DFT results

rev-vdW-DF2//r2SCAN+rVV10 predicts that bis(ethylcyclopentadienyl)ruthenium adsorbed on a full inhibitor layer of CF3COOH (bound by CF3COOH + OH* → C2O2F3* + H2O; 3.4 per nm²), less one molecule per cell, on amorphous SiO2 with 4.1 OH per nm² (1.45 nm² cell) (remark: not checked against measurements; one patch of a glass that a learned potential made; the slab has a lower form) has an energy change on adsorption of the intact molecule (negative if bound) of -0.72 eV.
transition-state theory on rev-vdW-DF2//r2SCAN+rVV10 predicts that the etch step *WF2 + *F → WF3(g) (the W is an adatom, and takes F from the terrace) on W(110) with a terrace F coverage of 3.5 nm⁻² (1.13 nm² cell) (remark: not checked against measurements; a higher saddle may lie on the way; a lower path may exist; the products lie above the transition state) has a log10[k(25 °C)/s⁻¹] for crossing the barrier of -3.2, a log10[k(250 °C)/s⁻¹] for crossing the barrier of 3.8 and a log10[k(600 °C)/s⁻¹] for crossing the barrier of 7.5.
r2SCAN+rVV10 predicts that the coherent interface of Ir(111) with Ru(0001) (matched at 1:1 surface cells, rotated by 0°, Ru strained by 0.5% and 0.5%) (remark: not checked against measurements; an idealized interface) has a cleavage work within the iridium, leaving the interfacial iridium layer attached of 5.67 J/m^2.
rev-vdW-DF2 gives the reaction AlH(hfac)* → Al(hfac)* + H* on Ru(0001) (hfac: hexafluoroacetylacetonate) (remark: this method puts whole depositions too far uphill) a reaction energy with each species adsorbed separately of -0.27 eV.
r2SCAN ΔSCF gives an O atom (of a hydroxyl; neighbours Zn at 2.01 Å (which has 4 O), Zn at 2.03 Å (4 O), In at 2.19 Å (6 O); H at 1.004 Å; 1.0 Å from the defect) at interstitial H (charge +1; as a hydroxyl; nearest metals Zn at 2.4 Å, Zn at 2.4 Å, In at 2.6 Å, Zn at 2.7 Å and In at 2.9 Å) in non-crystalline InGaZnO4 formed by cooling at 3 kelvin per picosecond (remark: a learned potential made the glass; without the cell's charged background, about 0.2 eV higher per unit of positive charge) an oxygen 1s core-level binding energy minus its mean value in the film without defects of 1.22 eV.
HSE06 at r2SCAN's lattice predicts that interstitial H neighboring interstitial C in Si (charge -1, C1 symmetry) has a C-H bond distance at the defect in the 64-site cell with one k-point of 1.104 angstrom.
HSE06 on r2SCAN geometries predicts that an In atom (bonded to 5 O; 3.74 Å from the defect) at an O vacancy holding one H (charge -1; as H on metal; the missing O was bonded to 1 Ga and 3 Zn; nearest metals Zn at 1.7 Å, Zn at 1.8 Å, Zn at 2.3 Å, Ga at 2.8 Å and In at 3.5 Å) in non-crystalline In–Ga–Zn oxide with [In]:[Ga]:[Zn] = 1:2:1 (remark: such values missed their lab check, which had only other elements; a learned potential made the glass; metals trap two of the electrons, and in HSE06 such forms are almost never as stable as charge +1) has a C_Q(¹¹⁵In) of -160 MHz.
rev-vdW-DF2 predicts that the C(CHC)CCCHCH ring adsorbed on Ir(111) (remark: this method missed its lab check) has a formation energy with CH4(g) and H2(g) as reference states of 8.11 eV.
r2SCAN + a Boltzmann size-effect model gives CaNi2Si (space group P63/mmc, No. 194) (averaged over orientations, single crystal with fully diffuse surfaces) (remark: not checked against measurements; its bulk resistivity comes from a calculation that missed its lab check) a 295 K resistivity of a square nanowire, 5 nm × 5 nm cross-section of 59.9 μΩ-cm, a 295 K resistivity of a square nanowire, 10 nm × 10 nm cross-section of 38.9 μΩ-cm, a 295 K resistivity of a square nanowire, 20 nm × 20 nm cross-section of 28.4 μΩ-cm and a 295 K resistivity of a square nanowire, 50 nm × 50 nm cross-section of 22.4 μΩ-cm.
optB88-vdW//rev-vdW-DF2 predicts that the reaction PhEt* → cyclo[C(CHCH3)CHCHCHCHCH]* + H* on Mo(110) (PhEt: ethylbenzene) (remark: the same calculation in rev-vdW-DF2 missed its lab check) has an activation energy from the adsorbed reactant of 0.24 eV and a transition-state energy referenced to the vapor-phase reactant of -2.23 eV.
optB88-vdW//rev-vdW-DF2 predicts that adsorbed SiH3Cl on the Si-terminated (011) surface of MnP-type RhSi (axis convention b < a < c) (remark: the same calculation in rev-vdW-DF2 missed its lab check; some starts fell apart, so it may be short-lived) has an adsorption energy (negative values indicate binding) of -0.55 eV and an E_f [SiH4(g)/HCl(g)/H2(g) reference] of -1.34 eV.
HSE06 on r2SCAN+rVV10 geometries gives rock salt Zn0.67Mg0.33O with uncompensated vacancies on 2.08% of the O sites (stress-free, one quasi-random Zn32Mg16O47 cell) (remark: not checked against measurements) an E_VBM − E_VBM(wurtzite), aligned at the anions of 1.30 eV and a shift of the conduction band minimum from its wurtzite-phase value, referenced to the anions of 0.78 eV.
HSE06 on r2SCAN+rVV10 geometries gives Zn in place of Ga at the 180° domain wall on (10-10) in wurtzite GaN (the zigzag inversion boundary IDB*, charge -1, one defect per 99 Å² of wall, wall moving held flat) (remark: not checked against measurements) an E_b of the pristine domain wall (same wall area) of 3.425 eV.
r2SCAN+rVV10 gives the polar Pca2₁ phase of HfO2 with 6.25 cat.% Yb and compensating vacancies on 1.56% of O sites (stress-free, one quasi-random Hf30Yb2O63 cell, lowest unconstrained path found for polarization reversal in 32 formula units) (remark: 4f levels left out) a transition-state volume per cation of 33.13 Å³ and a calculated band gap (at the transition state) of 3.79 eV.
transition-state theory on HSE06-D3(BJ)//r2SCAN+rVV10 gives the reaction [C5H7O2]* + RuCp2 → C5H5* + [C5H7O2]Ru(C5H5) (RuCp2 = bis(cyclopentadienyl)ruthenium) at a full inhibitor layer of acetylacetone (enol) (bound by Hacac + NH2* → C5H7O2* + NH3; 3.4 per nm²), less one molecule per cell, on a-Si3N4 with an areal density of 4.3 per nm² for NH2 and 4.3 per nm² for NH (1.16 nm² cell, gas at 10 Pa) (remark: not checked against measurements; from a constrained structure, not a true saddle; its edge-sharing tetrahedra may be unusually reactive; one patch of a glass that a learned potential made; the final products' energy is unknown; the slab has a lower form; with estimated vibrations) a log10 of the net rate per site in s⁻¹ at 150 °C, ignoring competing reactions of -63.1, a log10 of the net rate per site in s⁻¹ at 250 °C, ignoring competing reactions of -51.2 and a log10 of the net rate per site in s⁻¹ at 350 °C, ignoring competing reactions of -43.0.
GGA-PBEsol predicts that perovskite-phase BaTiO3 ((001) film clamped to the lattice of SrMoO3, space group Cm, pseudocubic axes a ≤ b, single domain at 0 K and fixed strain) (remark: the same calculation in r2SCAN+rVV10 missed its lab check; the cell is polar, so this may be a frozen ferroelectric's response) has a smallest principal static dielectric constant ε_s,min of 28.5, a middle eigenvalue of ε_static of 115 and a static dielectric constant ε_s (largest principal component) of 168.
rev-vdW-DF2 gives CF2C(O)CHC(CF2)O(ads) on Cu(111) a sum of net atomic Bader charges over the adsorbate of -1.31 e, a work function change upon adsorption at one adsorbate per 1.41 nm² of 0.47 eV and a highest-frequency harmonic mode of the adsorbate of 3096 cm⁻¹.
GGA-PBEsol predicts that polar orthorhombic (Pca21) HfO2 with Ca on 3.12% of the cation sites and compensating vacancies on 1.56% of the O sites ((001) film at +1% biaxial strain, one quasi-random Hf31CaO63 cell, single domain, axis 1 the long one and 3 along the polarization as counted from fluorite) (remark: not checked against measurements) has a piezoelectric tensor component e33 of -1.52 C/m2, a piezoelectric tensor component e31 of -1.87 C/m2, a piezoelectric tensor component e32 of -1.49 C/m2, a piezoelectric tensor component e15 of -0.35 C/m2 and a piezoelectric tensor component e24 of 0.54 C/m2.
HSE06 on r2SCAN+rVV10 geometries predicts that a freestanding (001)-oriented HfO2 thin film 2 cation layers thick, cut from the ferroelectric orthorhombic Pca2_1 phase (polar axis c, with 2 × (O replaced by 2 F) on each face per 26 Å² cell, faces named by its polarization as cut) (remark: not checked against measurements) has an energy of the uncleaved crystal above the bulk monoclinic phase (space group P21/c) of 72.4 meV per cation.
GGA-PBEsol gives Mo on Rh's site next to a vacancy of Rh in Rh (space group Fm-3m) (in the lowest form on its migration path) (remark: this method missed its lab check) a lowest eigenvalue of the elastic dipole tensor (positive for lattice expansion) of -6.1 eV, an intermediate eigenvalue of the elastic dipole tensor (positive for lattice expansion) of -6.1 eV and a highest principal component of the elastic dipole tensor, P_max (positive for expansion of the host) of -5.8 eV.
PBEsol on HSE06 geometries gives a vacancy of O in α-Al2O3 (space group R-3c) (charge +1, spin 1/2, about C2 symmetry, nucleus: Al with 5 O at 1.79 to 1.96 Å, 2.94 Å from the atom with the most spin, mean of 2 alike) (remark: the isotropic part lacks core polarization) an isotropic component of the aluminum-27 hyperfine interaction of 38.7 MHz and a ²⁷Al anisotropic hyperfine constant b (A∥ = a + 2b) of 5.90 MHz.
LC-ωPBE predicts that a near-interface Ge dangling bond with three Ge back-bonds at Al2O3/Ge(001) (0.7 Å into the Ge from interface 1, the upper (001) face of Ge against Al2O3, total charge 0, reaction: Ge• + H2O → Ge-OH + H) (remark: one path at one site in one model; the released atom ends up bonded, not free; not checked against measurements) has a backward barrier of 0.51 eV.
r2SCAN+rVV10 predicts that rock-salt Ga0.75Sc0.25N doped with 25 at.% Al (cation basis) (stress-free, one quasi-random Ga24Sc12Al12N48 cell) has an average Bader charge of Ga of 1.73 e, an average Bader charge of Sc of 1.91 e, an average Bader charge of Al of 2.52 e and an average Bader charge of N of -1.97 e.
GGA-PBEsol predicts that planar-constrained hexagonal h-AlN with 33.3% of the cations replaced by Sc (clamped to the wurtzite phase's (0001) plane at +1% biaxial strain, one quasi-random Al32Sc16N48 cell) (remark: not checked against measurements) has a relative energy (wurtzite film = 0) of 126.7 meV per formula unit.
HSE gives Sn on Ga's site next to a vacancy of Ga in β-Ga2O3 (space group C2/m) (in its lowest form at each charge) (remark: the supercell may bias an open shell's anisotropy; not checked against measurements) a biaxial strain coefficient of the formation energy, (001) plane, tensile strain positive, charge state q = 0 of 34 meV/% and a strain coefficient of the formation energy for uniaxial stress along [100], tension positive, charge state q = 0 of -33 meV/%.
HSE gives the P21/c monoclinic phase of ZrO2 with La dopants on 6.25% of cation sites and Mo co-dopants on 3.12% (stress-free, one quasi-random Zr29La2MoO64 cell) a ⟨ε^S⟩, static relative permittivity of 21.7, a minimum principal static dielectric constant (clamped, constant strain) of 17.8, an intermediate principal value of the clamped static dielectric tensor of 22.4 and a highest principal static relative permittivity at constant strain of 24.9.
r²SCAN gives Cu on In's site in bixbyite In2O3 (space group Ia-3) (in its lowest form at each charge) (remark: its two charges lie on unlike sites or axes; not checked against measurements) a trap level E_t − E_v (0/−1) of 1.57 eV, a linear pressure coefficient of ε(0/-1) − E_VBM of 32 meV/GPa and a ∂(E_CBM − ε(0/-1))/∂P of 2 meV/GPa.
RPBE//r2SCAN+rVV10 predicts that TiCl4 adsorbed on clean TiN (100) facet (1.16 nm² cell) (remark: not checked against measurements) has an energy change on adsorption of the intact molecule (negative if bound) of -2.08 eV.
r²SCAN gives the Re(0001) (A3)/Ir(111) (A1) heterojunction (listed from the bottom up, strained by up to 0.7%, close-packed rows parallel) (remark: an idealized interface) a net charge per unit area of the bottom Re from Bader analysis of 4.0 e/nm² and a Bader charge per area on the upper Ir (positive = electron loss) of -4.0 e/nm².
TASK on r2SCAN geometries predicts that antimony-doped germanium (Fd-3m) with a substitutional dopant concentration of 6.8×10²⁰ cm⁻³ (1.56 at.%) (periodic array of neutral dopants, at the undoped r2SCAN lattice, no spin-orbit coupling, conduction band edge taken at L) (remark: the same calculation in HSE06 missed its lab check) has an absorption-edge blueshift of the pristine host in the rigid-band approximation (RBA) at equivalent electron doping of 0.540 eV, a rigid-band conductivity effective mass of the pure host at the same free-electron density of 0.166 m₀ and an unscreened Drude plasma frequency of the pure host with equivalent rigid-band electron doping of 2.38 eV.
LDA gives P42/nmc Hf0.5Zr0.5O2 containing 6.25 cation% Al, 3.12 cation% Si and compensating vacancies on 1.56% of O sites (stress-free, one quasi-random Zr15Hf14Al2SiO63 cell) (remark: not checked against measurements; the tetragonal cell is distorted, and is tetragonal only on average) a shortest axis of the pseudocubic unit cell of 4.996 angstrom, a pseudocubic lattice parameter b_pc, with a_pc ≤ b_pc ≤ c_pc of 5.019 angstrom and a longest cell edge in the pseudocubic setting of 5.131 angstrom.
TASK on r2SCAN geometries gives zinc-blende SiC (3C, F-43m) with 3.12% P substitution on the C sublattice (1.5×10²¹ dopants/cm³) (periodic array of neutral dopants, at the undoped r2SCAN lattice, no spin-orbit coupling) (remark: the same calculation in HSE06 missed its lab check) a Fermi level position above the VBM of 2.500 eV, an electron conductivity effective mass of 0.347 m₀ and an unscreened plasma frequency of 2.45 eV.